Computed values

At the LDA level, rs-AlN with 8.33 cation% Mg and 8.33 cation% Sn (stress-free, one quasi-random Al40Mg4Sn4N48 cell) (remark: the same calculation in r2SCAN+rVV10 missed its lab check) shows a total energy relative to the wurtzite structure of 211.0 meV per formula unit.
According to PBEsol, lanthanum-doped, cation-deficient ZnO, hexagonal BN-like polymorph with planarity enforced, 4.17% dopant and 2.08% compensating vacancies on cation sites (stress-free, one quasi-random Zn45La2O48 cell) (remark: not checked against measurements) has a total energy relative to the wurtzite structure of 126.2 meV per formula unit.
At the LDA level, layered hexagonal (held flat) Al0.75Sc0.25N with Zn on 8.33% of the cation sites and Zr on 8.33% of the cation sites (stress-free, one quasi-random Al28Sc12Zr4Zn4N48 cell) (remark: not checked against measurements) shows a total energy relative to the wurtzite structure of 40.2 meV per formula unit.
According to PBEsol, rs-GaN with 8.33 cation% Be and 8.33 cation% Si (stress-free, one quasi-random Ga40Be4Si4N48 cell) (remark: the same calculation in r2SCAN+rVV10 missed its lab check) has a total energy relative to the wurtzite structure of 826.7 meV per formula unit.
According to HSE06 on r²SCAN+rVV10 geometries, rs-AlN with 8.33 cation% Be and 8.33 cation% Sn (stress-free, one quasi-random Al40Be4Sn4N48 cell) (remark: the same calculation in r2SCAN+rVV10 missed its lab check) has a total energy relative to the wurtzite structure of 364.5 meV per formula unit.
According to r2SCAN, Y-doped rocksalt AlN with 8.33% of the cation sites substituted (stress-free, one quasi-random Al44Y4N48 cell) (remark: the same calculation in r2SCAN+rVV10 missed its lab check) has a total energy relative to the wurtzite structure of 350.8 meV per formula unit.
At the r²SCAN+rVV10 level, rs-AlN with 8.33 cation% Zn and 8.33 cation% Ge (stress-free, one quasi-random Al40Zn4Ge4N48 cell) (remark: this method missed its lab check) shows a total energy relative to the wurtzite structure of 395.3 meV per formula unit.
At the r²SCAN+rVV10 level, rs-GaN with 4.17 cation% Be and 4.17 cation% Ti (stress-free, one quasi-random Ga44Be2Ti2N48 cell) (remark: this method missed its lab check) shows a total energy relative to the wurtzite structure of 823.5 meV per formula unit.